Computed values

compound & space group & system & functional & calculated widest DOS gap near the Fermi level E$_{F}$ [eV] & calculated E$_{gap}$ (HOMO-LUMO) [eV] \\
\hline
Al4Se3S & P3m1 & neutral Se-on-S antisite, 32-atom cell & HSE06@PBE & 1.823 & 1.823 \\
Hf2PtNiGe2 & R3m & Ga substituting for Ge (4-fold site), 1 in 8 & WC & 0.657 & 0.000 \\
Mo$_{4}$S$_{3}$Te$_{5}$ & Cm & - & HSE06@PBE & 0.960 & 0.960 \\
CdZn$_{2}$S$_{2}$Se & P3m1 & neutral point defect $\mathrm{V_{S}}$ (next to 1 Cd and 3 Zn), 24-atom cell & PBE0@PBE & 2.503 & 2.503 \\